DFT results

| Crystal | Space group | System | Functional | Result |
|---|---|---|---|---|
| ThSe₃ | #11 | - | rev-vdW-DF2 | ΔHf -1.36 eV/atom |
| TiCuAl | #63 | - | r²SCAN | ΔHf -0.40 eV/atom |
| MgZr₅Cu₂ | #123 | - | r²SCAN | theoretical density 6.31 g/cm³; ΔE vs. competing phases 70 meV per atom; atomization energy per atom 4.78 eV/atom; Fermi-level density of states 0.74 per eV per atom |
| HfV2Ga4 | I4/mmm | - | r²SCAN | modulus of elasticity in shear 97 GPa; modulus of elasticity in tension 238 GPa |
| α-quartz BeF₂ | #152 | (011̄1) surface | r²SCAN | surface energy γ 0.85 J/m2 |
| ZrSCl | #119 | - | r²SCAN | volume per atom 24.1 A^3/atom |
| Ag2TiTeO6 | R3 | - | GGA-PBE | magnetic moment 0.00 μ_B/atom |
| Na₃CuC₄ | #119 | - | r²SCAN | ΔHf 0.24 eV/atom |